Calculated properties

MnB2SnO6 (space group R-3)
functional: PBEsol
largest spin moment on one atom: 4.346 μB

ScZr4Ni5Sn5 (space group No. 160), neutral Zr on the Sn site (Zr_Sn) (site 3 of 5), 45-atom supercell
functional: r2SCAN+rVV10
remark: doubtful: the average over energy may be far from the value at the Fermi level itself, and can even change the other way
density of states within about 0.4 eV of the Fermi level: 0.397 states/eV per atom

(110) IrCoGe2 surface (space group No. 225), t_film = 8.5 Å
functional: r²SCAN
mean distance to the nearest neighbour: 2.530 Å
distance between the film's outermost nuclei: 6.645 Å
shortest distance between two atoms: 2.456 Å

TiNbCo8Cu2 (space group No. 8)
functional: r2SCAN+rVV10
remark: doubtful
density of states within about 0.4 eV of the Fermi level: 0.961 states/eV per atom
spin polarisation near the Fermi level: -44.87 %
largest spin moment on one atom: 1.949 μB

stannite Ag2ZnSnS4, substitutional Pd on the Sn site (Pd_Sn), 1 in every 4 substituted
functional: LDA
remark: doubtful
net spin moment of the cell: 0.265 μB
largest spin moment on one atom: 0.024 μB

CsCl-type MnPd, substitutional vanadium on the Mn site, 1 in every 16 substituted
functional: PBEsol
remark: not the ground state; doubtful: the run may have ended in a false, metastable or unconverged electronic or spin state
density of states within about 0.4 eV of the Fermi level: 0.702 states/eV per atom
spin polarisation near the Fermi level: -22.93 %
net spin moment of the cell: 68.04 μB

ScNiSn (space group No. 189)
functional: BEEF-vdW
density of states within about 0.2 eV of the Fermi level: 0.390 states/eV per atom

Rb2RhF6 (space group P-3m1), K substituting for Rb, 1 in 6
functional: r²SCAN
lattice constant a: 5.882 Å
lattice constant c: 4.760 Å
mean distance from the doped site to its 12 nearest neighbours: 2.943 Å
change in volume per atom: -1.490 %

Mg4Sc5Au (space group P4/mmm), neutral Mg vacancy (8-fold site), 40-atom cell
functional: r2SCAN+SOC
density of states within about 0.4 eV of the Fermi level: 0.981 states/eV per atom

SrAg2Zn2 (space group No. 129)
functional: PBEsol
formation energy: -0.19 eV/atom

Co2AgCu (space group No. 156), substitutional Mg on the Cu site (Mg_Cu) (next to 3 Ag and 9 Cu), 16.7% Mg-doped
functional: PBEsol
density of states within about 0.4 eV of the Fermi level: 0.791 states/eV per atom
spin polarisation near the Fermi level: -54.92 %
net spin moment of the cell: 19.6 μB
largest spin moment on one atom: 1.746 μB

Y2Ru3CoSi4 (space group P-4m2), neutral Co-on-Ru antisite (site 3 of 3), 30-atom cell, from the pure elements
functional: HSE06
remark: doubtful: it includes the strain energy of another functional's geometry
formation energy: 0.83 eV